Calculated properties

The (010) face of WInO$_{4}$ (Cmmm) (7.0 Å film) was studied in HSEsol (remark: doubtful: it includes the strain energy of another functional's geometry), where its surface energy γ equals 0.87 J/m2.